According to DFT (PBEsol), ordered Hf0.125Ti0.875N (P2/m, #10) has a calculated E_g of 0.00 eV.
According to PBE+U, B2 K3 Mn1 O6 (Pnnm, #58) has an E_f of -2.37 eV/atom.
When unstrained ZnS (6H, P63mc) is measured, the band gap is 3.84 eV. At the DFT (PBEsol) level, 6H-zinc sulfide (-3% biaxial strain in the (0001) plane) shows a calculated min. direct gap of 1.924 eV.
According to WC, a two-dimensional (2D) nanosheet of germanium selenide (+1.6% uniaxial strain along a shortest lattice vector) has an E_vac − E_CBM of 3.55 eV.
According to GFN1-xTB (tight binding), Mo1 S1 Se1 (P-6m2, #187) (+3.6% biaxial strain in the (0001) plane, other dimensions held) (remark: doubtful: it relaxed to a cell whose proportions differ from the given one's by over 8%) has a strain energy of 25.01 meV/atom and a mean in-plane stress σ_∥ (positive = tensile) of 5.494 GPa.
At the DFT (PBEsol) level, Ag1 Cr1 Se1 Te1 (R3m, #160) (-3% biaxial strain in the (0001) plane) shows a unit cell dimension a of 4.174 angstrom, a unit-cell edge length c of 20.57 angstrom, a calculated density of 5.882 g/cm³, a mean nearest-neighbor separation of 2.443 angstrom, a minimum first-shell coordination distance d_min of Te of 2.618 angstrom and a maximum first-shell bond length around tellurium of 2.740 angstrom.
According to DFT (PBE), Ba4 K1 O1 Sb3 (I4/mcm, #140) has a calculated min. direct gap of 1.093 eV.
According to SevenNet-0 (machine-learned potential), C40 CrSi2 (P6222) (+2% uniaxial strain along [0001]) has a strain energy of 2.535 meV/atom and a stress along the uniaxial loading direction (positive for tension) of 3.309 GPa.
At the DFT (PBEsol) level, Cs2AgGaCl6 (P4/mmm) (at 2 GPa) shows a volume per atom of 25.0 Å^3/atom.
According to DFT (PBE), RuPdCo2Ge4 (Pm) has a calculated density of 8.768 g/cm³, a mean nearest-neighbor separation of 2.423 angstrom, a unit cell dimension a of 5.734 angstrom, a lattice parameter b of 3.185 angstrom, a unit-cell edge length c of 6.387 angstrom and a conventional unit cell angle β of 90.31 °.
At the DFT-LDA level, magnesium titanate (Imma, #74) shows a hole effective mass (harmonic mean over directions) of 0.941 mₑ.
According to WC, a two-dimensional (2D) nanosheet of Se4 Sn1 Zr1 (on the lattice of TiSnSe4) has a calculated E_g of 0.00 eV.